Formula & Space group & Method & Volume [Å³ per atom] \\
\hline
Ca$_{2}$Cu$_{2}$SbAs & P$\bar{6}$m2, no. 187 & r²SCAN & 21.6 \\
AgSn & P2/m, no. 10 & PBEsol+D3(BJ) & 20.1 \\